DFT results

When a Mo atom occupying a Hf lattice site in monoclinic hafnium oxide (charge +1, spin 1/2, about C1 symmetry, nucleus: O with 1 Mo at 2.09 Å and 3 Hf at 2.19 to 2.30 Å, 2.09 Å from the atom with the most spin) is calculated with r²SCAN on HSE06 geometries, the nuclear quadrupole coupling constant of ¹⁷O is -2.82 MHz and the atomic spin population (Voronoi partitioning) is 0.033 electrons.
When gaseous TiCl3(OMe) (name: trichloro(methoxo)titanium) is calculated with ωB97M-V without VV10//ωB97X-D3(BJ), the magnitude of the dipole moment is 3.76 D.
When amorphous indium gallium oxide (In:Ga = 2:1 in atomic ratio) with interstitial hydrogen is calculated with HISS (remark: a learned potential made the glass; not checked against measurements), the standard deviation of ε(+1/-1) across sites (hydride only for q = -1) is 0.24 eV.
When a T-phase (P42/nmc) ZrO2 (101) film with 6 layers of metal ions and vacuum on both sides (indexed on a 3.6 × 3.6 × 5.2 Å cell, bare, doped with 1 Ge for Zr per 45 Å² cell, dopants in the middle layers) is calculated with r²SCAN+rVV10 (remark: not checked against measurements; the k-mesh can miss a band edge), the ionization energy of the surface with the higher vacuum level is 7.17 eV, the ionisation energy I measured to the lower of the slab's two vacuum levels is 7.14 eV, the electron affinity Eea of the termination with the higher vacuum energy is 2.87 eV, the electron affinity relative to the lower of the film's two vacuum levels is 2.84 eV and the calculated band gap Eg (counting any surface states) is 4.29 eV.
When Mn migration by the vacancy mechanism in TaC (space group Fm-3m) (on C's site, paired with a vacancy of C) is calculated with DFT (r2SCAN) (remark: not checked against measurements), the solute–vacancy binding energy (positive = attractive) is 0.10 eV.
We ran HSE06 on r²SCAN geometries on a recoil event initiated on the oxygen sublattice of MgO (magnesium oxide) (space group Fm-3m) (individual trajectory, 184-atom cell, T = 0 K, struck atom bound to 6 Mg atoms and given 74 eV of kinetic energy, directed about 3° from [211] and 33° from the direction of a bonding partner, Mg atom 1.8 Å forward along the recoil axis at a lateral offset of 1.1 Å) (remark: not checked against measurements; the pseudopotentials are a few % off in the closest collision) and found that its excess potential energy ΔE_pot over the pristine lattice at the trajectory's highest-energy snapshot is 50.67 eV.
When Lu4C7 (space group P2_1/c) (r2SCAN-optimized geometry with lattice parameters a < c < b) is calculated with DFT (r2SCAN) (remark: its Fermi surface is small, so slight doping could change this greatly; it has a gap, or nearly one, in some functional, so may be no metal), the ρλ product (constant mean free path, from the direction-averaged conductivity) is 307 ×10⁻¹⁶ Ω m².
We ran PBEsol on HSE06 geometries on a N atom occupying a C lattice site neighboring the H interstitial in 4H-silicon carbide (space group P6_3mc) (polytype: 4H, site: C (k), charge: +1, electron spin: 1/2, symmetry: ~Cs) (remark: this charge is never the stable one) and found that its total spin-up minus spin-down population of the C atoms is 0.38 electrons, its total spin-up minus spin-down population of the H atoms is 0.40 electrons, its total spin-up minus spin-down population of the N atoms is 0.02 electrons and its total spin-up minus spin-down population of the Si atoms is 0.20 electrons.
When one Ar atom in amorphous Al2SiO5 network (in the ring of 5 Al, 2 Si and 7 O forming one cell's limiting constriction, whose centre lies 1.48 Å from the nearest atom of the undistorted network, shortest contact 2.46 Å for Ar···O) is calculated with r²SCAN+rVV10 (remark: not checked against measurements; a learned potential made the glass; bonds of the glass change; counted from a lower form of the glass), the diffusion energy barrier ΔE_diff (top of the easiest pathway through the glass, with the lowest-energy site as zero) is 1.95 eV.
We ran RPBE on rescaled PBEsol geometries on the step along [011] on the (100) surface of Al (space group Fm-3m) (unreconstructed, one layer high, from the vicinal (11 -1 1) surface with terraces 15.6 Å wide) (remark: such dipoles came out smaller than the few measured ones) and found that its dipole moment per step-edge period μ_step (positive for a work function decrease) is 0.065 D.
When BH3 adsorbate on a clean TiN(100) substrate (0.86 intact molecules per nm²) is calculated with rev-vdW-DF2 (remark: the same calculation in r2SCAN+rVV10 missed its lab check; counts from the monomer, though the vapour can be largely dimers), the Ead (negative values indicate attraction to the surface) is -2.36 eV.
When SiHOC(CH3)(CHC(CH3)(O)) adsorbed on Co/Si-terminated CoSi2(110) is calculated with rev-vdW-DF2 (remark: this method missed its lab check), the E_f (vs. CH4(g), H2O(g), SiH4(g), H2(g)) is 2.96 eV.
We ran rev-vdW-DF2 on the reaction Rh(C2H4)2(Cp)* → Rh(C2H4)2* + (Cp)* on Al/Rh-terminated RhAl(110) (remark: this method missed its lab check; the saddle is mainly another motion than the bond's breaking) and found that its energy barrier for the surface reaction from the adsorbed initial state is 1.08 eV and its transition-state energy relative to the gas-phase reactant is 0.30 eV.
We ran RPBE + transition-state theory with a kT/h prefactor on an N dangling bond (backed by two Si) near the interface of Si3N4 on the polar faces of Al0.25Ga0.75N (3.3 Å into the amorphous Si3N4 from interface 1, the metal face, (0001), of Al0.25Ga0.75N against Si3N4, total charge 0, reaction: N• + H2 → N-H + H) (remark: one path at one site in one model; not checked against measurements) and found that its log10 of the ZPE-corrected reverse rate constant in s⁻¹ at 125 °C is 7.8 and its log10 of the ZPE-corrected reverse rate constant in s⁻¹ at 400 °C is 10.1.
When the isolated neutral S–Br diatomic system (positive sign corresponds to δ+ on Br, lowest electronic state obtained) is calculated with scalar-relativistic r²SCAN, the permanent dipole moment (PDM) at R = 1.8 Å is 1.05 D and the permanent dipole moment (PDM) at R = 2 Å is 0.75 D.
We ran DFT (r2SCAN) on an O atom (bonded to 2 In and 2 Zn; 2.61 Å from the defect) at an O vacancy holding two H (charge 0; as two H on metals; the missing O was bonded to 1 In, 1 Ga and 2 Zn; nearest metals In at 1.9 Å, Ga at 2.0 Å, Zn at 2.1 Å, Zn at 2.2 Å and Zn at 3.6 Å) in amorphous InGaZnO_x (In/Ga/Zn molar ratio 2/1/1) (remark: not checked against measurements; a learned potential made the glass; with the core hole its sign may differ) and found that its O 1s binding energy shift without final-state effects, relative to the O average in the defect-free film is -0.30 eV and its initial-state O 1s core-level binding energy shift relative to the same atom in the defect-free structure is -0.11 eV.
We ran r²SCAN+rVV10 on an adsorbed tungsten cluster of 4 atoms on single-layer MoTe2 (lowest-energy non-flat-lying structure) and found that its closest W···W contact within the cluster is 2.28 Å, its nearest-neighbor distance to a surface Te atom is 2.60 Å, its cluster net charge from Bader analysis is 0.77 e, its Hirshfeld-partitioned net spin moment on the supported cluster is 0.0 μB and its cluster/support interaction energy with the isolated cluster kept at its adsorbed geometry (positive for attraction) is 4.84 eV.
We ran r²SCAN-D4//ωB97X-D3(BJ) on the gas-phase ion-pair formation e⁻ + PhCOOH → Ph⁺ + HOCO⁻ + e⁻ (parent molecule: benzoic acid) (remark: not checked against measurements) and found that its thermodynamic threshold (T = 0 K) is 11.32 eV.
When an ordered monolayer of the alcohol C18H38O (R-OH → RO* + ½ H2, R = octadecyl) on pristine (0001) facet of Ru (3.97 molecules/nm², 1 per cell) is calculated with rev-vdW-DF2 (remark: this kind of calculation missed its lab check; such tilts were far too large), the tilt angle of the tails relative to the surface normal is 46 degrees.
When O in place of one Si atom 0.6 Å below the Si-terminated hexagonal MoSi2(10-11) surface (O moves off-site on relaxation) is calculated with rev-vdW-DF2 (remark: this method missed its lab check on pure metals; metastable, as the impurity lies lower away from the site), the substitutional formation energy E_f (μ_O from gaseous H2O minus H2, μ_Si from bulk solid Si) is 0.61 eV and the ΔE_seg (this site minus the equivalent site at 4.5 Å depth) is -2.31 eV.
We ran RPBE//r²SCAN+rVV10 on the reaction NH2* + aniline → NHPh* + NH3 (surface group's replacement) on AlN(10-10), with one NH2 on each top Al and one H on each top N (0.93 nm² cell) (remark: not checked against measurements; a lower path may exist) and found that its intrinsic activation energy (adsorbed state to transition state) is 2.12 eV, its energy of the transition state with respect to the infinitely separated reactants is 2.29 eV and its reverse activation energy relative to the adsorbed products is -0.05 eV.
We ran r²SCAN+rVV10 on the band of the Si-C stretch of CH3 bonded to Si (mixed with the skeletal bend at Si bonded to C and three N; the higher in wavenumber of 2 such; one mode per cell) at the reacting site after the step N-H* + SiMe2(NMe2)2 → N-SiMe(NMe2)2* + CH4 on (0001) face of beta-Si3N4 carrying 6.0 NH2 sites and 6.0 NH sites per nm² (lateral cell size 1.5 nm²) (remark: such values missed their lab check in r2SCAN+rVV10; the product may have lower forms) and found that its wave number (harmonic) is 752 1/cm.
We ran ωB97M-V//ωB97X-D3(BJ) on the gas-phase dissociation PtMe3⁺ → PtMe2 + CH3⁺ (remark: not checked against measurements) and found that its D(0 K) is 4.46 eV.
We ran transition-state theory on rev-vdW-DF2//r²SCAN+rVV10 on the reaction SiH3CH3(g) → SiH2CH3* + H* (dissociative adsorption) at the two atoms of one dimer (bare Ge and bare Ge) on bare Si(001)-2×1 surface (2.36 nm² slab cell) (remark: r2SCAN+rVV10 missed its lab check on barriers) and found that its log10(rate/s⁻¹) per free site from the gas at 1 Torr, 400 °C is 0.3, its log10(rate/s⁻¹) per free site from the gas at 1 Torr, 600 °C is 0.7, its log10(rate/s⁻¹) per free site from the gas at 1 Torr, 800 °C is 1.1, its log10(rate/s⁻¹) per free site from the gas at 1 Torr, 1000 °C is 1.4, its base-10 logarithm of the rate constant (s⁻¹) at 400 °C, with the adsorbed state as the initial state is 7.4 and its base-10 logarithm of the rate constant (s⁻¹) at 600 °C, with the adsorbed state as the initial state is 8.5.